DFT results

Q: What does HSEsol+SOC give for the (0001) surface of In2Se (P63/mmc) (5.6 Å film)?
A: The calculated band gap is 1.3 eV.

Q: What does HSEsol give for MgSc5Ni6 (Immm)?
A: The calculated band gap is 0.0 eV.

Q: What does HSEsol give for HfTiSe4 (P2/m)?
A: The calculated band gap is 0.4 eV.

Q: What does HSE give for NbPt (Pmma)?
A: The calculated band gap is 0.0 eV.
Experiment gives NbPt (phase not stated) a band gap of 0 eV (a metal, no gap).

Task: estimate the GGA-PBEsol result for the (11-20) surface of Na2SrO2 (P-3m1) (5.6 Å film).
Answer: calculated band gap 1.5 eV

Task: estimate the HSE result for the (100) face of Pt5Cu2Ga (Pbam) (8.1-Å-thick slab).
Answer: calculated band gap 0.0 eV

Q: What does HSEsol give for the (110) face of HfIrCoIn (F-43m) (9.0-Å-thick slab)?
A: The calculated band gap is 0.0 eV.

Q: What does v2-sregTM give for CsCl-type RhZn?
A: The calculated band gap is 0.0 eV.

Q: What does GGA-PBEsol give for the (100) face of BZrN2Cl (I-4m2) (3.9-Å-thick slab)?
A: The calculated band gap is 2.7 eV.

Task: estimate the HSE result for Hf5NbRu4 (P4/mmm).
Answer: calculated band gap 0.0 eV

Task: estimate the HISS result for ScCoPt2 (P4/mmm).
Answer: calculated band gap 0.0 eV

Task: estimate the HSE result for Hf3TiAu4 (Fmm2).
Answer: calculated band gap 0.0 eV

Q: What does HSE give for PdNiZnIn (F-43m)?
A: The calculated band gap is 0.0 eV.

Q: What does HSE give for Pd5NiGeSi2 (Amm2)?
A: The calculated band gap is 0.0 eV.

Task: estimate the HISS+SOC result for the (010) surface of AgCdGaTe3 (Cm) (4.4 Å film).
Answer: calculated band gap 2.8 eV

Task: estimate the DFT-LDA result for a two-dimensional structure of KC2N5H4O6 (P1) (2-layer).
Answer: calculated band gap 1.8 eV